First-principles data

Formula; System; Theory; Remark; Shortest adsorbate–surface C–Mo distance (C of the adsorbate, Mo of the surface) [angstrom]; Precursor Mo height above the top non-hydrogen atom of the undisturbed layer [angstrom]; net Bader charge of the adsorbed molecule [e]
bare Mo(110); "Mo(CO)6 adsorbed on a full inhibitor layer of 1,2,4-triazole (bound by triazole → C2H3N3*; 2.6 per nm²), less one molecule per cell,, 1.54 nm² cell"; r2SCAN+rVV10; the adsorbed molecule has taken so much charge that it has all but reacted; 2.04; 0.4; -3.37